First-principles data

Compound & Symmetry & System & Functional & Remark & Result \\
\hline
O guest atom in an interstitial hole of the asymmetric 86° (8 -9 1 5)/(4 -3 -1 -15) grain boundary of A3 (hcp) Ru & - & position 2 in the MLIP stability order of 143 sites (most stable = 1), coverage of 0.97 solute atoms per nm² & r²SCAN + Landauer transport & this method missed its lab check on pure metals' clean boundaries & specific resistance added to the clean boundary's 0.032 fΩ m²; specific resistance 0.846 fΩ m²; mean electron reflection probability (incident from the (8 -9 1 5) grain) 55.2 %; mean electron reflection probability (incident from the (4 -3 -1 -15) grain) 61.0 %; Landauer conductance per area 0.6871 ×10¹⁵ S/m² \\
gaseous SiMe3(NiPr2) & - & name: (diisopropylamino)trimethylsilane & ωB97M-V//ωB97X-D3(BJ) & - & N 2p share of the orbital emptied by vertical ionization 70 %; C 2p share of the orbital emptied by vertical ionization 21 %; C 2s share of the orbital emptied by vertical ionization 4 %; root-mean-square radius of the orbital emptied by vertical ionization 1.7 Å \\
CCHCC adsorbed on the Al/Co termination of CoAl(110) & - & - & rev-vdW-DF2 & - & shortest bond from adsorbate C to surface Co 1.79 Å; shortest bond from adsorbate C to surface Al 2.21 Å; longest C-C bond length within the adsorbate 1.40 Å; C-H bond length within the adsorbate 1.09 Å \\
TiN(111) covered by 2/3 ML O + 1/3 ML OH, both on the N sites that continue the bulk lattice & - & Al atom (bonded to 3 C, and to O of the surface) of intact adsorbed AlEt3, coverage 1.08 × 10¹⁴ cm⁻² & r²SCAN on r²SCAN+rVV10 geometries & an idealized termination & Bader charge of Al (ground state) 2.31 e; Bader charge of Al (with the core hole, counting its charge) 2.40 e; adsorbate's gain of Bader electrons with the core hole (which overstates the charge transfer) 0.29 \\
(CH$_3$)$_3$CNH$_2$* on Cu(111) & - & - & optB88-vdW//rev-vdW-DF2 & the same calculation in rev-vdW-DF2 missed its lab check on binding energies & harmonic free energy of adsorption at 10 Pa (200 °C) 0.30 eV; harmonic free energy of adsorption at 10 Pa (300 °C) 0.56 eV; harmonic free energy of adsorption at 10 Pa (400 °C) 0.81 eV \\
wurtzite GaN & P63mc & Sb on N's site, in its lowest form at each charge & HSE06 & not checked against measurements & transition level above valence band (+1/0) 1.01 eV; pressure coefficient of the transition level's height above the valence band (+1/0) 4 meV/GPa; pressure coefficient of the transition level's depth below the conduction band (+1/0) 34 meV/GPa \\
Σ7 (111) twist grain boundary in fcc Al & - & - & PBEsol & not checked against measurements & work of separation 1.68 J/m² \\
polar orthorhombic (Pca21) ZrO2 with Ni on 3.12% of the cation sites and compensating vacancies on 1.56% of the O sites & - & stress-free, one quasi-random Zr31NiO63 cell & r²SCAN+rVV10 & - & mean Bader charge of Ni 1.28 e; mean Bader charge of Zr 2.69 e; mean Bader charge of O -1.34 e \\
metathesis reaction BCl$_3$ + SiH$_4$ → BHCl$_2$ + SiH$_3$Cl in the gas phase & - & - & CCSD(T)//ωB97X-D3(BJ) & not checked against measurements & activation enthalpy at 298 K (from separated reactants, singlet path) 104.1 kJ/mol \\
gas-phase dissociative electron attachment e⁻ + CHCl=CHCl → CHCl⁻ + CHCl & - & parent molecule: (Z)-1,2-dichloroethylene & B2GP-PLYP-D3(BJ)//ωB97X-D3(BJ) & not checked against measurements; a ground state's spin is unsure & thermochemical threshold energy at 0 K 5.46 eV \\
hydroxylated monoclinic HfO2(-111), with 2.3 terminal OH and 2.3 bridging OH per nm² & - & N atom (in C12H30HfN3; bonded to 2 C and Hf) of the adsorbed product of the step O-H* + Hf(NEt2)4 → O-Hf(NEt2)3* + HNEt2, coverage 0.76 per nm² & r²SCAN+rVV10 & the product may have lower forms & shortest bond length N-C 1.46 Å; longest bond length N-C 1.47 Å; bond length N-Hf 2.06 Å; height above the adsorbate-free surface's top heavy atom 2.8 Å \\
H transfer from adsorbed CH$_2$OH to the Ni/Si-terminated NiSi(010) surface (unit cell with b < a < c) to give HCHO* and H* & - & - & harmonic transition-state theory on r²SCAN+rVV10//rev-vdW-DF2 & the same calculation in rev-vdW-DF2 missed its lab check on barriers & log10 of the forward rate constant in s⁻¹ (200 °C) 10.6; log10 of the forward rate constant in s⁻¹ (300 °C) 11.1; log10 of the forward rate constant in s⁻¹ (400 °C) 11.4; log10 of the backward rate constant in s⁻¹ (300 °C, per site at unit coverages) 1.5 \\
diamond cubic Si & Fd-3m & Bi on Si's site next to interstitial Cl, charge 0, C1 but nearly Cs symmetry, local vibrational mode: the only one, mostly of atoms other than the defect's Cl & r2SCAN & may depend on the cell's size and k-points & harmonic wavenumber 533 cm-1; harmonic wavenumber (³⁷Cl in place of ³⁵Cl at the defect's Cl) 532 cm-1 \\
V_O in low-density a-InGaZnO$_4$ (5.53 g/cm³) & - & 168-atom model no. 5 & HISS & a learned potential made the glass; not checked against measurements; corrected for the glass's own relaxation & long-range migration barrier from the deepest site (charge +2) 1.86 eV \\
gas-phase dissociation W(O)Me2⁻ → W(O)Me + CH3⁻ & - & - & ωB97M-V//ωB97X-D3(BJ) & not checked against measurements & dissociation energy at 0 K 4.37 eV \\
Y_Hf–V_O pair at the 180° domain wall lying in the (010) plane of the polar o-phase (Pca2₁) of Hf$_{0.5}$Zr$_{0.5}$O$_2$ & - & one defect pair of net charge +1 per 53 Å² of wall, located at (0, 0, 0) and (0.25, -0.25, 0.25) of the non-polar parent cell, 3-coordinate oxygen site, cation species alternating plane by plane along c, tetragonal pattern conserved, polar layers in registry, oxygen remaining in its tetrahedral cation cage during wall motion & LDA on r²SCAN+rVV10 geometries & not checked against measurements & barrier for the same area of wall without the defect 0.080 eV \\
Si$_2$N$_2$O glass & - & reaction Si-O + NH3 → Si-NH2 + H-O of one molecule with one Si-O bond, in the TS for cleavage of one 1.63 Å bond selected for a low saddle-point energy, between the attacked Si (bonded to 3 O, 1 N) and the leaving O (bonded to 2 Si, bond angle 122°) & r²SCAN+rVV10 & a learned potential made the glass; the attacked bond doesn't fully break & imaginary wavenumber with the rest of the glass held still 731 cm-1; distance from the attacked Si to the leaving O 1.92 Å; distance from the attacked Si to the molecule's N 1.81 Å; distance from the molecule's N to the transferred H 1.47 Å; distance from the leaving O to the transferred H 1.10 Å \\
(001)Si/SiO$_2$ structure & - & Si atom (bonded to 3 O at 1.61 to 1.63 Å and 1 S at 2.12 Å; bonded to the added S; 3.2 Å into the amorphous SiO2 from the interface) at a Si dangling bond (backed by three O) with added SH (charge 0; 3.3 Å into the amorphous SiO2 from the interface) in a stack & HSE06 ΔSCF & atoms' shifts narrowly missed their lab check; one small model of the interface; the frozen core made Si's shifts 12% too large in test molecules; includes this model's interface dipole & core-level Si 2p binding-energy shift (relative to the mean line inside the Si without the defect) 3.74 eV \\
V & Im-3m & C migration by the interstitial mechanism & PBEsol + harmonic transition-state theory on rescaled r²SCAN geometries and vibrations & the same calculation in r2SCAN missed its lab check on diffusivities; run without spin, though r2SCAN would give the crystal moments & log10 of the diffusivity in m²/s (100 °C) -22.0; log10 of the diffusivity in m²/s (400 °C) -15.2; log10 of the diffusivity in m²/s (800 °C) -12.0; activation energy of diffusion (Arrhenius slope at 400 °C) 1.14 eV; log10 of the diffusion prefactor D0 in m²/s (400 °C) -6.6 \\
gas-phase dissociative electron attachment e⁻ + SiMe2(NHMe) → SiMe(NHMe) + CH3⁻ & - & - & B2GP-PLYP-D3(BJ)//ωB97X-D3(BJ) & not checked against measurements & thermochemical threshold energy at 0 K 2.03 eV \\
an isolated pair of neutral Cl and Hg atoms & - & lowest electronic state found, relative to the separate atoms & scalar-relativistic MP2 & not checked against measurements & interaction energy (1 Å apart) 149.4 eV; interaction energy (1.1 Å apart) 96.04 eV; interaction energy (1.2 Å apart) 62.59 eV; interaction energy (1.3 Å apart) 40.88 eV; interaction energy (1.4 Å apart) 26.45 eV; interaction energy (1.5 Å apart) 16.77 eV \\
pseudomorphic Al0.25Ga0.75N on GaN(0001) & - & Ga atom (bonded to 4 N at 1.94 to 1.96 Å; 3.4 Å from the defect's centre; 1.6 Å into the Al0.25Ga0.75N from the interface at the Ga face (0001) of GaN) at interstitial H (charge +1; 2.7 Å into the Al0.25Ga0.75N from the interface at the Ga face (0001) of GaN) in a stack & PBEsol ΔSCF on HSE06 geometries & atoms' shifts narrowly missed their lab check; one small model of the interface; the alloy is an ordered stand-in; includes this model's interface dipole & core-level Ga 2p binding-energy shift (relative to the mean line inside the GaN without the defect) 0.40 eV; initial-state part of the Ga 2p shift (relative to the mean line inside the GaN without the defect) 0.37 eV; final-state (screening) part of the Ga 2p shift (relative to the mean line inside the GaN without the defect) 0.03 eV \\
Si-terminated MnP-type NiSi(001) under a thin melt-quenched TiN layer & - & layer of 45 atoms per nm², mean of 2 samples, cut with its top layer 0.59 Å above the next (Ni) layer, 103 Å² surface cell & r²SCAN + Boltzmann transport & this method missed its lab check on pure metals; a learned potential made the layer; the bare face reconstructs in this cell; so thin a layer can crystallize, which makes the result depend on the cell & diffuseness 1 - p of electron scattering (share of drift momentum lost, 0 if specular) 0.675; added resistivity times thickness per surface of a thick film (averaged over current directions) 11.94 μΩ cm nm; added resistivity times thickness per surface of a thick film (current along [010]) 16.33 μΩ cm nm; added resistivity times thickness per surface of a thick film (current along [100]) 7.58 μΩ cm nm \\
near-interface oxygen vacancy in a-Al$_2$O$_3$/a-InGaZnO$_4$ & - & distance to interface 1 = 3.2 Å, in a-Al$_2$O$_3$, Al coordination number 4 & r2SCAN & one site in one model; shallow levels aren't counted; the defect moves or rebonds away from this site; a lower structure may be missing & stable charge across the gap of amorphous InGaZnO4 2 e \\
bare (100)-oriented Ge surface reconstructed into a p(2×2) pattern of tilted dimers & - & reaction PCl3 → PCl2* + Cl*, lateral cell area 1.28 nm², under 10 Pa of gas & transition-state theory on rev-vdW-DF2//r²SCAN+rVV10 & this method missed its lab check on sticking probabilities; a by-product's leaving isn't counted; a lower path may exist; the product can fall back, so it assumes a further step that takes 1 s & log10 of the net rate per site in s⁻¹, ignoring competing reactions (150 °C) 4.3; log10 of the net rate per site in s⁻¹, ignoring competing reactions (250 °C) 4.1; log10 of the net rate per site in s⁻¹, ignoring competing reactions (350 °C) 2.8; log10 of the net rate per site in s⁻¹, ignoring competing reactions (450 °C) 0.8 \\
the aqueous conversion of [Mn(H2O)6]²⁺ (octahedral, sextet) to [Mn(H2O)7]²⁺ (capped trigonal prismatic, sextet) & - & balanced by liquid water & ωB97M-V/SMD//B3LYP-D4 with no outer waters & not checked against measurements & standard Gibbs energy change at 25 °C 15.7 kJ/mol \\
formation of the GeFI$_2$⁺/I⁻ ion pair in electron collisions with free GeFI$_3$ molecules & - & - & r²SCAN-D4//ωB97X-D3(BJ) & not checked against measurements & thermochemical threshold energy at 0 K 7.47 eV \\
reaction AlH(CH$_3$)$_2$Cl* → AlH(CH$_3$)Cl* + CH$_3$* on Al-terminated γ-TiAl(110) & - & - & RPBE//rev-vdW-DF2 & this method puts whole depositions too far uphill; a bond is so stretched that an adsorbate may be little more than its pieces & reaction energy (each species adsorbed separately) -0.27 eV \\
N interstitial at the Σ5 (310)[001] symmetric tilt grain boundary in CsCl-type RhAl & - & area per solute atom of 0.84 nm² & PBEsol & not checked against measurements & Rice-Wang change in the work of separation per solute atom (negative if embrittling) (solute at its most stable site on either fracture surface) -0.30 eV \\
Zr:HfO$_2$, tetragonal P42/nmc, 25% cation-site substitution, dopants ordered into adjacent cation planes in turn perpendicular to the polar-phase b axis & - & σ = 0, Hf$_{24}$Zr$_8$O$_{64}$ supercell & HSE06 & - & calculated band gap (counting any defect levels) 6.14 eV \\
w-AlN:La with La at 16.7% of cation sites & - & (0001) film, 0% biaxial strain, one Al$_{40}$La$_8$N$_{48}$ SQS & LDA & the same calculation in r2SCAN+rVV10 missed its lab check & optical permittivity perpendicular to c 5.57; optical permittivity along c 5.69 \\
reaction NbBr$_5$(g) → NbBr$_4$(g) + Br(g) & - & - & r²SCAN-D4//ωB97X-D3(BJ) & not checked against measurements & bond dissociation energy at 0 K 2.39 eV \\